{"formula": "interstitial O near the interface of amorphous Al2O3 on amorphous InGaZn4O7", "case": "1.4 Å into the amorphous Al2O3 from interface 2, bonded to 2 Al + 1 In at charge +1, bonded to 2 Al + 1 In at charge -2", "xc": "HSE06 hybrid DFT", "remark": "one site in one model; the glass itself may hold the carrier; the defect moves or rebonds away from this site; its depth differs with its charge; this method missed its lab check", "ε(0/-2) − E_VBM, a-InGaZn4O7 [eV]": 1.49, "trap depth below the conduction band of amorphous InGaZn4O7, 0/-2 transition [eV]": 0.99, "ε(0/-2) − E_VBM, a-Al2O3 [eV]": 1.51, "trap depth below the conduction band of amorphous Al2O3, 0/-2 transition [eV]": 3.93}